Calculated properties

ωB97M-V//ωB97X-D3(BJ) gives gaseous LaO (name: lanthanum monoxide) (remark: the ion may have a lower form) a La 6s share of the extra electron's orbital in the relaxed anion of 82 %, a share of the extra electron's orbital in the relaxed anion that lies outside the free atoms' occupied shells of 15 % and a root-mean-square radius of the extra electron's orbital in the relaxed anion of 3.1 Å.
ωB97M-V//ωB97X-D3(BJ) gives gaseous LaEtCl2 (name: dichloro(ethyl)lanthanum) a La 6s share of the extra electron's orbital in the relaxed anion of 41 %, a La 5d share of the extra electron's orbital in the relaxed anion of 38 %, a share of the extra electron's orbital in the relaxed anion that lies outside the free atoms' occupied shells of 20 % and a root-mean-square radius of the extra electron's orbital in the relaxed anion of 2.5 Å.
ωB97M-V//ωB97X-D3(BJ) predicts that gaseous LaF2 (name: lanthanum difluoride) (remark: the ion may have a lower form) has a La 6s share of the extra electron's orbital in the relaxed anion of 75 %, a La 5d share of the extra electron's orbital in the relaxed anion of 11 %, a share of the extra electron's orbital in the relaxed anion that lies outside the free atoms' occupied shells of 13 % and a root-mean-square radius of the extra electron's orbital in the relaxed anion of 2.9 Å.
ωB97M-V//ωB97X-D3(BJ) gives gaseous LaOCl (name: chlorooxolanthanum) a La 6s share of the extra electron's orbital in the relaxed anion of 61 %, a La 5d share of the extra electron's orbital in the relaxed anion of 7 %, a share of the extra electron's orbital in the relaxed anion that lies outside the free atoms' occupied shells of 29 % and a root-mean-square radius of the extra electron's orbital in the relaxed anion of 3.0 Å.